Computed values

1. monoclinic CaAsN [#11]: PET-OMAD-S (machine-learned potential) lowest optical phonon at the zone centre (negative if imaginary) 86.66 cm⁻¹
2. monoclinic Li2HgGeS2Se2 [#5]: PET-OMAD-S (machine-learned potential) formation energy -0.70 eV/atom